Calculations on laitakarite (Bi4Se3) (space group R-3m) with r²SCAN+rVV10 yield a visible light transmission (VLT) at 10 nm film thickness of 17 %, a plasmonic quality factor −ε1/ε2 at 633 nm of 0.00, an optical reflectivity at a wavelength of 633 nm of 49 % and a reflectance difference between polarizations at 633 nm of 4 points.
With r²SCAN+D4, we obtain for ZrSe₅ (space group Cmcm) a visible light transmission (VLT) at 10 nm film thickness of 39 %, a spectral bandwidth of optical hyperbolicity of 0.00 eV, a CIELAB chroma of 9, a perceptual lightness L* of 73, an a* of -2 and a b* of 9.
Calculations on BiAs₂Te₃ (space group P3̄m1) with r²SCAN+rVV10 yield a visible light transmission (VLT) at 10 nm film thickness of 7 %, a plasmonic quality factor −ε1/ε2 at 1550 nm of 0.00, an optical reflectivity at a wavelength of 1550 nm of 64 % and a reflectance difference between polarizations at 1550 nm of 5 points.
With DFT-r2SCAN, we obtain for TiCr₂Te₄ (space group C2/m) a visible light transmission (VLT) at 10 nm film thickness of 46 %, a plasmonic quality factor −ε1/ε2 at 633 nm of 0.00, an optical reflectivity at a wavelength of 633 nm of 31 %, a reflectance difference between polarizations at 633 nm of 5 points, a mean interband contribution to Im ε between 800 and 2500 nm of 18.0 and a volume-normalized absorption cross-section of a small spherical particle in water, averaged over λ = 700–1350 nm of 7.3 μm² per μm³.
With r²SCAN+rVV10, we obtain for ordered InSb₀.₅As₀.₅ (space group P4̄m2) a visible light transmission (VLT) at 10 nm film thickness of 36 %, a plasmonic quality factor −ε1/ε2 at 633 nm of 0.00, an optical reflectivity at a wavelength of 633 nm of 40 % and a reflectance difference between polarizations at 633 nm of 4 points.
With DFT-r2SCAN, we obtain for Ti₂ScO₅ (space group C2/c) a visible light transmission (VLT) at 10 nm film thickness of 91 %, a plasmonic quality factor −ε1/ε2 at 633 nm of 0.00, an optical reflectivity at a wavelength of 633 nm of 10 %, a reflectance difference between polarizations at 633 nm of 6 points, a mean interband contribution to Im ε between 800 and 2500 nm of 7.4 and a volume-normalized absorption cross-section of a small spherical particle in water, averaged over λ = 700–1350 nm of 13.0 μm² per μm³.